Crystal  Symmetry  Theory  Mean distance from Be to its 4 nearest neighbours [Å]
Be$_2$HgZnSeTe$_3$  Pmm2, No. 25  DFT (PBEsol)  2.421